Ag2CdGeS4 (Pmn21): theory against experiment

Density
- lab: 4.8334 g/cm³ (orthorhombic, Pmn2_1, X-ray density)
- calculated, r2SCAN+rVV10: 4.86 g/cm³
- calculated, r2SCANh: 4.78 g/cm³
- calculated, DFT-HSE06: 4.72 g/cm³
- calculated, DFT-r2SCAN: 4.78 g/cm³
- calculated, HSEsol: 4.92 g/cm³
- calculated, HSE06+D3: 4.95 g/cm³